GeIrTe (P213), (210) surface; r2SCAN+rVV10; γ_surf 0.97 J m⁻²
SiB4As3(221) slab (No. 215); r²SCAN; γ_surf 1.61 J m⁻²
LiAgSb(331) slab (No. 216); r²SCAN (remark: perhaps lowered by a distortion); γ_surf 0.58 J m⁻²
AlTa2O6 (No. 136); HSE06; calculated band gap 1.47 eV
Ti3HgCd (No. 107), start: r²SCAN; G₀W₀@r2SCAN; τe at 2 eV (G₀W₀) 3.3 fs; electron inelastic mean free path λ at 2 eV in the G0W0 approximation 0.7 nm; τh at 2 eV (G₀W₀) 3.3 fs; hole λ_inel (2 eV, G₀W₀) 1.1 nm; electron inelastic mean free path λ at 5 eV in the G0W0 approximation 0.6 nm
CaAu2O6 (No. 162); HSE06; calculated band gap 2.69 eV
CaFeSbO5 (No. 15); r2SCAN+U; net spin moment 0.00 μB per atom
K2Au2Zn (I4/mmm); r2SCAN, from the optical spectrum; plasma frequency of the conduction electrons 5.37 eV